Computed values

## amorphous SiO2 with 4.1 OH groups/nm², C atom (in C8H20HfO4; bonded to 3 H and C; C-C 1.52 Å; one of 3 alike) of reacted Hf(OEt)4 (split into C6H15HfO3 (on O) and C2H5O (on Si)), at a coverage of 0.34/nm²
HSE06 ΔSCF on r2SCAN+rVV10 geometries results
remark: not checked against measurements; one small patch, and a learned potential made the glass; the surface is metastable, as it has a lower form; other products may be lower
core-level C 1s binding-energy shift (relative to C bonded to 3 H and C in gaseous Hf(OEt)4): -0.68 eV

## (2×1)-reconstructed Si0.5Ge0.5(100) with each dimer atom capped by a single H, C atom (in C12H15Ru; bonded to H, 2 C and Ru; one of 7 alike) of reacted (benzene)(1,3-cyclohexadiene)ruthenium (turned into C12H15Ru (with H from the slab, on Si)), at a coverage of 0.82/nm²
HSE06 ΔSCF on r2SCAN+rVV10 geometries results
remark: not checked against measurements; one random arrangement of the alloy; other products may be lower
core-level C 1s binding-energy shift (relative to C bonded to H, 2 C and Ru in gaseous Ru(C6H6)(chd), 1.42, 1.43 and 2.13 Å from its heavy neighbours): -0.32 eV

## gaseous MoCp2F2⁺, doublet, cation of: bis(cyclopentadienyl)difluoromolybdenum
ωB97X-D3(BJ) results
Mo Hirshfeld charge: 0.75 e
least positive Hirshfeld charge on one cyclopentadienyl ligand: 0.38 e
most positive Hirshfeld charge on one cyclopentadienyl ligand: 0.39 e
Hirshfeld charge on each F atom: -0.26 e
Hirshfeld spin density on Mo: 0.79
lowest Hirshfeld spin population on one cyclopentadienyl ligand: 0.02

## aqueous reaction Si(NH2)3-N(SiH3)2 + F⁻ + NH4⁺ (Si–N cleavage, silicon nitride cluster model), reactants plus 3 explicit H2O, preformed etchant complex conc. 1 M, associative mechanism
PBE0-D3(BJ)/SMD//B3LYP-D4 results
remark: this method missed its lab check; probably overstates the barrier, as another protonated group would leave first; ωB97M-V's Si-N barriers are far below those from measured etch rates
Gibbs free energy of activation ΔG‡ at 25 °C for the greatest climb from the reactants or any previously reached minimum: 68.4 kJ/mol
log10 of the reaction rate per bond in 1/s from the Eyring equation at 25 °C with the preassociated etchant complex at 1 M: 0.8

## the gas-phase dissociative ionization e⁻ + IrBr(CO)3 → IrBr(CO)2 + CO⁺ + 2 e⁻
r2SCAN-D4//ωB97X-D3(BJ) results
remark: not checked against measurements
thermochemical threshold Eth(0 K): 15.44 eV

## Ru(0001) (clean surface), Cl atom (bonded to 3 Ru of the surface; one of 2 alike) of the adsorbed product of the step MoCl4* → MoCl3* + Cl* (earlier: MoCl5 dissociates at its bond to Cl), at a coverage of 0.99/nm²
RPBE ΔSCF on r2SCAN+rVV10 geometries results
remark: not checked against measurements; the product may have lower forms
Cl 2p3/2 binding energy shift relative to Cl bonded to H in gas-phase HCl (work function of the adsorbate-free surface added): -3.72 eV

## bare m-HfO2(-111) surface, C atom (in CHO2; bonded to H and 2 O) of reacted HCOOH (split into CHO2 (on Hf) and H (on O)), at a coverage of 0.76/nm²
r2SCAN ΔSCF on r2SCAN+rVV10 geometries results
remark: its lab check passed, but had no case like this; other products may be lower; less sure, as electrons probably drifted into a level that the hole pulls down
C 1s binding energy (referenced to the vacuum level of the adsorbate-free surface, calibrated to one measured line): 294.15 eV

## isolated system of one neutral lithium atom and one neutral sodium atom, best candidate found for the electronic ground state
scalar-relativistic r2SCAN results
relative energy E_rel of the second-lowest vs. the lowest electronic configuration found at 0.25 Å: 0.40 eV
relative energy E_rel of the second-lowest vs. the lowest electronic configuration found at 0.3 Å: 0.50 eV
relative energy E_rel of the second-lowest vs. the lowest electronic configuration found at 0.35 Å: 0.49 eV
relative energy E_rel of the second-lowest vs. the lowest electronic configuration found at 0.4 Å: 0.19 eV
relative energy E_rel of the second-lowest vs. the lowest electronic configuration found at 0.45 Å: 0.40 eV
relative energy E_rel of the second-lowest vs. the lowest electronic configuration found at 0.5 Å: 0.94 eV

## an extra Mo atom in amorphous HfAl2O5, Fermi level at mid-gap
r2SCAN meta-GGA results
remark: not checked against measurements; a learned potential made the glass; a higher charge may be more stable
minimum-energy charge state q: 3 e

## the reaction CoH(PF3)4* → Co(PF3)4* + H* on Si-terminated CoSi2(111)
rev-vdW-DF2 results
Co-H bond length in the transition state (breaking bond): 2.12 Å
abs(ν_imag) at the TS, rigid slab: 836 cm-1
net Bader charge of the adsorbate at the transition state: -0.50 e
zero-point energy contribution to the forward activation barrier: -0.15 eV

## GaN(10-10) (clean surface), surface Ga atom (bonded to 3 N, and to S of the adsorbate; 0.1 Å above the adsorbate-free surface's top heavy atom) beside reacted EtSH (split into C2H5S (on Ga) and H (on N)), at a coverage of 1.01/nm²
r2SCAN on r2SCAN+rVV10 geometries results
remark: other products may be lower
Q_Bader of Ga (ground state): 1.53 e
Ga Bader charge (core-hole state, incl. hole charge): 1.79 e

## selenium vacancy in free-standing single-layer 2H-WSe2
r2SCAN+rVV10 results
thermodynamically stable charge state with the Fermi level at mid-gap: 0.00 e

## aqueous conversion of [Ga(C4H2O4)(H2O)4]⁺ (octahedral, singlet, ligand bound by 2 carboxyl O) to [Ga(C4H2O4)(H2O)5]⁺ (octahedral, singlet, ligand bound by 1 carboxyl O), balanced by liquid water; ligand, in any protonation state: maleate
LC-ωPBE-D3(BJ)/SMD//B3LYP-D4 with no outer waters results
remark: not checked against measurements
standard free energy change ΔG° at 25 °C: 9.1 kJ/mol

## amorphous InGaZnO4 of low density (4.75 g/cm³), In atom (bonded to 5 O; 3.80 Å from the defect) at an O vacancy holding one H (charge -1; as H on metal; the missing O was bonded to 1 In, 1 Ga and 1 Zn; nearest metals Zn at 1.6 Å, Ga at 2.0 Å, In at 2.5 Å, Ga at 3.2 Å and Zn at 3.7 Å)
LAK on r2SCAN geometries results
remark: such values missed their lab check, which had only other elements; a learned potential made the glass; metals trap two of the electrons, and in HSE06 such forms are almost never as stable as charge +1
¹¹⁵In quadrupolar coupling constant C_Q: 247 MHz

## aqueous cleavage of the Si-H bond of Si(NH2)3-H (a cluster model of hydrogen-rich nitride or polysilazane) by water, associative route in pure H₂O, 3 explicit waters in addition to the reactants
r2SCAN-D4/SMD//B3LYP-D4 results
remark: this method missed its lab check
Gibbs free energy of the reactant complex relative to the separated reactants at 25 °C: 7.2 kJ/mol
G(TS1) − G(separated reactants) for Si–O bond formation with H transfer at 25 °C: 59.7 kJ/mol
Gibbs energy change from the separated reactants to the first intermediate (adduct) at 25 °C: -21.1 kJ/mol
Gibbs energy at 25 °C of the 2nd TS (Si–O bond formation, 2 hydrogen transfers) minus that of the separated reactants: 47.1 kJ/mol
Gibbs free energy of the second intermediate (adduct) relative to the separated reactants at 25 °C: -29.1 kJ/mol
G_rel of the 3rd TS (Si-H bond-breaking step, T = 25 °C, zero at isolated reactants): 37.0 kJ/mol

## F atom adsorbed on the Si-terminated NbSi2(10-12) surface
r2SCAN+rVV10//rev-vdW-DF2 results
remark: the same calculation in rev-vdW-DF2 missed its lab check
adsorption energy, with more negative values meaning stronger binding: -5.08 eV
ΔE_form (ref. HF(g) and H2(g)): -1.41 eV